| compound | space group | case | theory | result | measured |
|---|---|---|---|---|---|
| CrFe2Ni9 | P4/mmm | Mn substituting for Fe, 1 in 8 | PBEsol | lattice parameter a 3.489 Å; lattice parameter c 10.49 Å; average nearest-neighbor distance at the 12-coordinate dopant site 2.487 Å; ΔV/V (per-atom volumes) 0.133 % | - |
| pyrochlore lutetium stannate | - | - | r²SCAN | lattice parameter a 10.32 Å; mass density 8.447 g/cm3; ⟨dNN⟩ 2.099 Å; average distance d_avg from Sn to the 6 nearest atoms 2.048 Å | a = 10.294 Å (pyrochlore) |
| perovskite NiLaO₃ | R3̄c | Hf atom occupying a Ni lattice site (Hf_{Ni}), doped with 25% hafnium | r²SCAN | lattice parameter a 5.592 Å; lattice parameter c 13.42 Å; average nearest-neighbor distance at the 6-coordinate dopant site 2.045 Å; ΔV/V (per-atom volumes) 8.986 % | - |
| HgNaRb₂F₆ | Fm3̄m | Cd atom occupying a Hg lattice site (Cd_{Hg}), 1-in-4 replacement | r²SCAN | lattice parameter a 8.760 Å; average nearest-neighbor distance at the 6-coordinate dopant site 2.179 Å; ΔV/V (per-atom volumes) -0.560 % | - |
| ZnYMgCa | F4̄3m | Al atom occupying a Zn lattice site (Al_{Zn}), 1-in-8 replacement | r²SCAN | lattice parameter a 7.459 Å; average nearest-neighbor distance at the 8-coordinate dopant site 3.263 Å; ΔV/V (per-atom volumes) 0.124 % | - |
| SrNi4O8 | R-3m | - | PBEsol | lattice parameter a 5.656 Å; lattice parameter c 17.57 Å | - |
| AlPd₂LaMg | P4/nmm | - | r²SCAN | lattice parameter a 4.319 Å; lattice parameter c 11.12 Å; mass density 6.456 g/cm3; ⟨dNN⟩ 2.725 Å; minimum interatomic distance 2.503 Å | - |
| Sn₂Al₃ZnCa₃ | P31m | In atom occupying a Sn lattice site (In_{Sn}), 1-in-12 replacement | r²SCAN | lattice parameter a 7.328 Å; lattice parameter c 4.492 Å; average nearest-neighbor distance at the 9-coordinate dopant site 3.063 Å; ΔV/V (per-atom volumes) -0.042 % | - |
| AlGa₂In₃Sb₆ | P2 | - | r²SCAN | lattice parameter a 6.346 Å; b lattice parameter 6.382 Å; lattice parameter c 9.999 Å | - |
| GaPdSc | P6̄2m | - | r²SCAN | lattice parameter a 7.305 Å; lattice parameter c 3.351 Å; mass density 7.112 g/cm3; ⟨dNN⟩ 2.688 Å; minimum interatomic distance 2.610 Å | - |
| Cd6S2Se3Te | Cm | P substituting for Se (site 2 of 3), 1 in 9 | r²SCAN | lattice parameter a 16.11 Å; b lattice parameter 4.234 Å; lattice parameter c 10.37 Å; average nearest-neighbor distance at the 4-coordinate dopant site 2.495 Å; ΔV/V (per-atom volumes) -0.866 % | - |
| BaZnHgAlGe | C2 | - | r²SCAN | lattice parameter a 6.353 Å; b lattice parameter 11.63 Å; lattice parameter c 4.431 Å; mass density 7.122 g/cm3; ⟨dNN⟩ 2.837 Å; average distance d_avg from Zn to the 4 nearest atoms 2.692 Å | - |
| IrLa₂Ca | R3m | - | PBEsol | lattice parameter a 4.157 Å; lattice parameter c 28.53 Å | - |
| molybdenum mononitride (MoN) | P3m1 | Co atom occupying a Mo lattice site (Co_{Mo}), 1-in-18 replacement | r²SCAN | lattice parameter a 2.854 Å; lattice parameter c 2.843 Å; average nearest-neighbor distance at the 6-coordinate dopant site 2.237 Å; ΔV/V (per-atom volumes) -0.474 % | - |
| CoPd | P3m1 | Ir substituting for Co (site 3 of 3), 8.33% Ir | r²SCAN | lattice parameter a 2.674 Å; lattice parameter c 12.87 Å; average nearest-neighbor distance at the 12-coordinate dopant site 2.630 Å; ΔV/V (per-atom volumes) 1.208 % | - |
| HfMgAs | Fmmm | - | r²SCAN | lattice parameter a 5.847 Å; b lattice parameter 5.863 Å; lattice parameter c 14.03 Å; mass density 7.669 g/cm3; ⟨dNN⟩ 2.726 Å; average distance d_avg from As to the 9 nearest atoms 2.878 Å | - |
| Al₂NiRh | P4/mmm | - | r²SCAN | lattice parameter a 4.053 Å; lattice parameter c 9.216 Å | - |
| Sn₃PdSr₂ | Fmmm | Eu atom occupying a Sr lattice site (Eu_{Sr}) (next to 2 Pd and 10 Sn), doped with 12.5% europium | PBEsol | lattice parameter a 8.973 Å; b lattice parameter 9.373 Å; lattice parameter c 16.23 Å; average nearest-neighbor distance at the 12-coordinate dopant site 3.506 Å; ΔV/V (per-atom volumes) -1.459 % | - |
| Cd₃PbSe₄ | I4̄2m | - | PBEsol | lattice parameter a 6.278 Å; lattice parameter c 12.45 Å; mass density 5.823 g/cm3; ⟨dNN⟩ 2.678 Å; average distance d_avg from Cd to the 4 nearest atoms 2.650 Å | - |
| La₂Ca₄As₃O₂ | I4/mmm | - | r²SCAN | lattice parameter a 4.561 Å; lattice parameter c 24.45 Å; mass density 4.538 g/cm3; ⟨dNN⟩ 2.553 Å; minimum interatomic distance 2.325 Å | - |
| Zr₃Hf₃CN₅ | Pmm2 | - | r²SCAN | lattice parameter a 3.239 Å; b lattice parameter 4.564 Å; lattice parameter c 9.729 Å | - |
| InCo₂Ta | Fm3̄m | - | r²SCAN | lattice parameter a 6.128 Å; mass density 11.94 g/cm3; ⟨dNN⟩ 2.654 Å; minimum interatomic distance 2.654 Å | - |
| L12 Pd₃Fe | Pm3̄m | Al atom occupying a Fe lattice site (Al_{Fe}), 1-in-8 replacement | r²SCAN | lattice parameter a 3.861 Å; average nearest-neighbor distance at the 12-coordinate dopant site 2.736 Å; ΔV/V (per-atom volumes) 0.062 % | - |
| InCo₂FeN | P4/mmm | O atom occupying a N lattice site (O_{N}), 1-in-6 replacement | PBEsol | lattice parameter a 3.809 Å; lattice parameter c 3.812 Å; average nearest-neighbor distance at the 6-coordinate dopant site 1.951 Å; ΔV/V (per-atom volumes) 0.784 % | - |